When B on Ga's site next to a vacancy of Ga in zinc-blende GaAs (space group F-43m) (charge -1, spin 1, about Cs symmetry) is calculated with PBEsol on HSE06 geometries, the total spin population on the As atoms is 1.65 electrons, the total spin population on the B atoms is 0.01 electrons and the total spin population on the Ga atoms is 0.34 electrons.